GAM predicts that an In substitutional on Zn (site 1 of 3) in ordered Hg0.4Zn0.6Se0.6Te0.4 (No. 8) (on 1 of 9 sublattice sites) has a theoretical gap between filled and empty levels of 0.000 eV. r2SCAN+SOC predicts that the (010) surface of LaPdCuSn2 (P21/m) (8.9 Å film) has a work function of 4.08 eV. HSE06+D3(BJ) predicts that a neutral missing Ag atom in Ag2RhCl6 (No. 148) (36-atom host supercell) has a density of states within about 0.4 eV of the Fermi level of 0.513 states/eV per atom. r2SCAN predicts that an Al substitutional on Ni in ZrNiSi (No. 129) (on 1 of 8 sublattice sites) has a density of states within about 0.4 eV of the Fermi level of 0.523 states/eV per atom. HSE06 gives BaPtSnGe2 (No. 107) a density of states within about 0.4 eV of the Fermi level of 0.313 states/eV per atom. SCAN+rVV10 gives the (001) surface of Sc2MoO6 (No. 136) (9.3 Å thick layer) a theoretical smallest direct gap of 2.189 eV. PBEsol predicts that ordered Ga0.6Al0.4P0.8Sb0.2 (No. 160) has an elastic constant C44 of 37.07 GPa, a Poisson's ratio (Hill average) of 0.270, a Vickers hardness (empirical estimate) of 6.089 GPa, a longitudinal speed of sound in a polycrystal of 5.746 km/s, a transverse speed of sound in a polycrystal of 3.225 km/s and an elastic Debye temperature of 382.6 K. HSE06 gives the (010) surface of Ca3Mg2In3 (Immm) (12.3 Å film) a work function of 3.33 eV. r2SCAN-L gives SrAl4Ga2 (No. 25) (remark: doubtful: it includes the strain energy of another functional's geometry) an energy of formation of -0.19 eV per atom. r2SCAN predicts that the (010) surface of NiCu2Al2 (No. 8) (5.3 Å thick layer) has a work function of 4.44 eV. r2SCAN gives a neutral Sr interstitial in Sr4YSe5 (No. 87) (30-atom host supercell, chemical potentials taken from the elemental phases) a defect formation energy of 4.89 eV. HSE06+D3 predicts that Al2SeSCl2 (Pm) has a volume of 25.3 Å³ per atom.